{"compound": "Si", "space_group": "Fd-3m", "system": "Si recoil, E_PKA = 17.2 eV, one run, T = 0 K, 144 atoms, CN = 4 (Si), initial velocity along [1 0.31 -0.38], 56° off the PKA→bonded neighbor vector, impact parameter b = 0.2 Å to Si 4.5 Å ahead", "method": "r2SCAN", "remark": "not checked against measurements", "maximum potential energy along the trajectory relative to the perfect crystal [eV]": 15.22}
{"compound": "SiC", "space_group": "F-43m", "system": "C recoil, single 18.8 eV recoil event in a 184-atom cell at 0 K, 4-fold Si coordination, launched ~3° from [100] and 52° from the vector to a bonded neighbour, initial line of flight passing 0.2 Å from the C atom 4.3 Å ahead", "method": "r2SCAN", "remark": "not checked against measurements", "maximum potential energy along the trajectory relative to the perfect crystal [eV]": 16.85}
{"compound": "Al2O3 (aluminum oxide)", "system": "O recoil, α-Al2O3 structure type, 4 coordinating Al atoms, supercell of 190 atoms at 0 K, initial momentum approx. 3° off one of its bonds in the direction of that neighbour, 3° from the vector to a coordinating atom, polar angle 120° from c, Al atom 1.9 Å ahead lying 0.1 Å off the recoil line, individual trajectory with initial kinetic energy 42.8 eV", "method": "RPBE on r²SCAN geometries", "remark": "not checked against measurements", "maximum potential energy along the trajectory relative to the perfect crystal [eV]": 30.59}
{"compound": "Si3N4", "system": "recoiling Si atom, β-Si3N4 structure, bonded to 4 N, 182-atom cell at 0 K, kicked along [0.18 -0.36 0.18 -1], 49° from pointing at a bonded neighbour, on a line that passes 0.8 Å from the Si atom 4.1 Å ahead, one trajectory after a recoil of 67.5 eV", "method": "r²SCAN molecular dynamics", "PE at 3.67 fs, referenced to the perfect lattice [eV]": 7.70, "PE at 5.3 fs, referenced to the perfect lattice [eV]": 10.37, "PE at 7.56 fs, referenced to the perfect lattice [eV]": 11.72, "PE at 11.1 fs, referenced to the perfect lattice [eV]": 16.80, "PE at 16.17 fs, referenced to the perfect lattice [eV]": 32.77, "PE at 24.57 fs, referenced to the perfect lattice [eV]": 32.67}